DFT results

Cr2SbTe (P-6m2), (11-20) surface, 8.0 Å film by DFT-PBEsol -> workfunction 4.48 eV
ordered Sn0.2Ge0.8Se0.4Te0.6 (#8) by HSEsol -> computed maximum gap around the Fermi energy 0.556 eV, computed gap between the highest occupied and lowest unoccupied levels 0.556 eV
InGa2As3 (#44), (100) facet, 8.1 Å film by rSCAN (remark: doubtful: it includes the strain energy of another functional's geometry) -> γ_surf 0.62 J/m^2
BaCa (Pm-3m), (110) surface, 16.4 Å film by WC -> workfunction 1.10 eV